Computed values

gaseous CBr, name: bromomethylidyne radical by B2GP-PLYP-D3(BJ)//ωB97X-D3(BJ) -> adiabatic ionization energy 8.72 eV
single Ni adatom on a free-standing pristine 1H-WSe<sub>2</sub> monolayer by HSE06+rVV10 on r2SCAN+rVV10 geometries (remark: not checked against measurements) -> barrier to pass through the sheet from where it lands 1.49 eV
glassy AlOF, reaction Al(CO)* + CO(g) → Al(CO)2* at a top Al atom (originally bonded to 4 F and 2 O), after surface restructuring, in a cell of 1.39 nm² by rev-vdW-DF2//r2SCAN+rVV10 (remark: not checked against measurements; a state may be metastable; one site of one small amorphous model) -> reaction energy of the ligand's uptake 1.05 eV
gas-phase reaction Co(acac)(CO)2 → Co(acac)(CO) + CO, acac: acetylacetonato by r2SCAN-D4//PBE0-D3(BJ) (remark: this method missed its lab check; a ground state's spin is unsure) -> bond dissociation enthalpy at 298 K 118.0 kJ/mol
aqueous half-reaction [Mn(OH)2(H2O)4]⁺ + e⁻ ⇌ [Mn(OH)2(H2O)3] + H2O by ωB97M-V/SMD//B3LYP-D4 with no outer waters and a literature proton hydration energy (remark: this method missed its lab check; the method's mean absolute error on like measurements is 0.49 V) -> standard reduction potential vs SHE 0.55 V
body-centered cubic Mo, copper–vacancy defect pair (Cu<sub>Mo</sub>–V<sub>Mo</sub>), lowest-energy state along the hop path by GGA-PBEsol (remark: this method missed its lab check) -> relaxation volume -8.9 Å³
SiMe3Cl adsorbed on Si0.5Ge0.5(100), with OH on each dimer's Si and H on its Ge, on alternate sides of the row, 0.82 intact molecules per nm² by r2SCAN+rVV10 (remark: not checked against measurements; one random arrangement of the alloy) -> adsorption energy (negative if bound) -0.53 eV
one Al atom on free-standing monolayer 1T-HfS2 with one S vacancy in the upper face by RPBE on r2SCAN+rVV10 geometries (remark: the same calculation in r2SCAN+rVV10 missed its lab check) -> binding energy (at its deepest site, against the free atom, positive if bound) 2.12 eV, energy relative to the free atom (at the transition state for passing through) 0.12 eV, energy relative to an adatom on the pristine sheet (at its deepest site) -0.07 eV, energy relative to an adatom on the pristine sheet (at the transition state for passing through) 2.17 eV
bare Ge(100), with buckled dimers (p(2×2)), reacted HCl (split into Cl (on Ge) and H (on Ge)), coverage 0.78 per nm² by r2SCAN on r2SCAN+rVV10 geometries (remark: other products may be lower) -> shift of the vacuum level by the adsorbate (relative to the adsorbate-free surface) 0.25 eV
amorphous In-Ga-Zn-O (In:Ga:Zn = 1:3:6), Zn atom (bonded to 4 O; 3.02 Å from the defect) at interstitial H (charge -1; as a hydroxyl; nearest metals Zn at 2.5 Å, Zn at 2.6 Å, In at 2.7 Å, Ga at 3.0 Å and Zn at 3.0 Å) by HSE06 on r2SCAN geometries (remark: such values missed their lab check; a learned potential made the glass; it may ionize in a larger cell; metals trap two of the electrons, and in HSE06 such forms are almost never as stable as charge +1; includes a lasting rearrangement of the glass; the sign means little, as η is near 1) -> quadrupole coupling C_Q of ⁶⁷Zn 20.1 MHz
pair of neutral Cl and Ti atoms in vacuum, lowest electronic state found, unrestricted calculation by scalar-relativistic CCSD(T) (remark: unlike r2SCAN's) -> net number of unpaired spins (1 Å apart) 3, net number of unpaired spins (1.1 Å apart) 3, net number of unpaired spins (1.8 Å apart) 1, net number of unpaired spins (2 Å apart) 1
amorphous InGaZnO<sub>4</sub> quenched at 3 K/ps, Ga atom (bonded to 4 O; 2.79 Å from the defect) at interstitial H (charge -1; as a hydroxyl; nearest metals Ga at 2.4 Å, Ga at 2.5 Å, Zn at 2.5 Å, Ga at 2.8 Å and In at 2.8 Å) by r²SCAN (remark: not checked against measurements; a learned potential made the glass; the structure isn't a minimum in HSE06; metals trap two of the electrons, and in HSE06 such forms are almost never as stable as charge +1; includes a lasting rearrangement of the glass; without the cell's charged background, about 0.2 eV higher per unit of positive charge; with the core hole its sign may differ) -> initial-state Ga 1s binding-energy shift (relative to its element's mean in the defect-free film) -0.15 eV, initial-state Ga 1s binding-energy shift (relative to the same atom without the defect) 0.01 eV
the gas-phase reaction SiCl3(CH2CH2CH3) + SiH3NHSiH3 → SiCl2(N(SiH3)2)(CH2CH2CH3) + HCl, second reactant: a molecular model of an imide bridge; surface modeled: silicon nitride by ωB97M-V//ωB97X-D3(BJ) (remark: not checked against measurements; part of the path wasn't followed, so the barrier may be higher) -> activation enthalpy at 298 K (from separated reactants, singlet path) 68.1 kJ/mol
β-Si3N4 [P63/m], Fe on Si's site, net spin 5 μB at charge -1 and 4 μB at charge -2 by HSE (remark: such values missed their lab check) -> emission width at 0 K (electron capture at charge -1) 0.56 eV, emission width at 0 K (hole capture at charge -2) 0.57 eV
LaAuBi2 [P4/nmm], r2SCAN structure by PBEsol + Boltzmann transport with a constant mean free path (remark: the same calculation in r2SCAN missed its lab check; without dispersion, so weakly bound layers or chains may lie too far apart; may not be converged; so anisotropic that a polycrystal's value can lie far from the mean) -> apparent carrier density from the size of the mean Hall coefficient at 295 K 6.97 ×10²² cm⁻³, Hall mobility at 295 K per nm of mean free path 0.413 cm²/(V s)
wurtzite Al<sub>0.75</sub>Sc<sub>0.25</sub>N containing 8.33 at.% gallium relative to total cations, biaxially strained (+1%) (0001) film, single Al<sub>32</sub>Sc<sub>12</sub>Ga<sub>4</sub>N<sub>48</sub> SQS, coherent polarization reversal through the layered hexagonal phase by DFT-LDA -> spontaneous polarization (half the charge switched along c) 111.6 μC/cm²